Simulation summary

- Cu4Si (I4/m): optB86b-vdW calculated band gap 0.00 eV